Computed values

Calculations on Sr₂Pt₅Mg₅ in Amm2 with PBE yield a DOS within ~0.4 eV of E_F of 0.381 states/eV per atom.

With PBE, we obtain for LaFeCrO4 in R3m a theoretical density of 5.298 g/cm³, an average nearest-neighbor distance of 2.027 angstrom, a unit-cell edge length a of 3.693 angstrom, a lattice parameter c of 24.73 angstrom and an avg. NN distance at the La site (6 neighbors) of 2.398 angstrom.